Computed values

crystal  symmetry  functional  remark  result
CoMg4Zn4  P-6  PET-OMat-S (machine-learned potential)  doubtful: the cell and its end members may not have kept one structure  formation energy referenced to the P-62m phases of CoZn8 and CoMg8 -23.11 meV/atom
Sr2NiBiO6  I4/mmm  PET-OMAD-S (machine-learned potential)  -  mean atomic volume 12.7 A^3/atom